First-principles data

Compound	System	Theory	Remark	Result
rearranged form of fluorinated monoclinic HfO2(-111), with F, then modified (O replaced by 2 F: 4.6 per nm²)	recoil ejection of HfF4 from the surface, kick along the outward normal to the group HfF4 as a whole with ligands that it shared with its neighbours, which has 2 Hf-F and 2 F-Hf bonds to the surface and whose Hf lies 1.26 Å below the highest atom, 1.31 nm² cell at 0 K	r2SCAN+rVV10 on r2SCAN geometries	not checked against measurements	frozen-atom removal energy (to take neutral HfF4 far away with every atom frozen) 6.23 eV
initially bare Mo(100), then modified (added Cl: 7.6 per nm²)	recoil ejection of MoCl2 from the surface, kick along the outward normal to the group MoCl2 as a whole with ligands that it shared with its neighbours, which has 9 Mo-Mo and 2 Cl-Mo bonds to the surface and whose Mo lies 2.03 Å below the highest atom, 0.79 nm² cell at 0 K	RPBE on r2SCAN geometries	the same calculation in r2SCAN missed its lab check on differences between elements' cohesive energies	frozen-atom removal energy (to take neutral MoCl2 far away with every atom frozen) 7.55 eV
hydrogen-terminated silicon (111) surface (one H per topmost atom) after uptake of 3.5 HF per square nanometer	recoil ejection of H from the surface, kick along the outward normal to the H atom, which has 1 H-Si bond to the surface and is outermost, 1.15 nm² cell at 0 K	HSE06 on r2SCAN geometries	the same calculation in r2SCAN missed its lab check on differences between elements' cohesive energies	frozen-atom removal energy (to take neutral H far away with every atom frozen) 3.84 eV
initially bare Al(100), then modified (added F: 3.1 per nm²)	recoil ejection of AlF from the surface, kick along the outward normal to the group AlF as a whole, which has 3 Al-F bonds to the surface and whose Al lies 1.62 Å below the highest atom, 1.27 nm² cell at 0 K	RPBE on r2SCAN geometries	the same calculation in r2SCAN missed its lab check on differences between elements' cohesive energies	frozen-atom removal energy (to take neutral AlF far away with every atom frozen) 4.58 eV
fluorinated α-Al2O3(0001), with 15.3 bridging F per nm², then modified (O replaced by 2 F: 0.7 per nm²)	recoil ejection of O from the surface, kick along the outward normal to the O atom, which has 3 O-Al bonds to the surface and lies 4.54 Å below the highest atom, 1.37 nm² cell at 0 K	HSE06 on r2SCAN geometries	not checked against measurements	frozen-atom removal energy (to take neutral O far away with every atom frozen) 9.80 eV